Simulation summary

formula, case, theory, remark, minimum interatomic distance between N of the adsorbed molecule and Zn of the substrate surface [angstrom], relative lengthening of the molecule's most elongated Si-N bond upon adsorption [%], Bader charge of the adsorbate [e]
OH-terminated wurtzite ZnO(0001) with a bridging hydroxyl density of 5.6 nm⁻², "(dimethylamino)trimethylsilane adsorbed, 1.08 nm² supercell", r2SCAN+rVV10, includes a rearrangement of the surface; the polar slab has an unscreened field, 2.30, 4, 0.02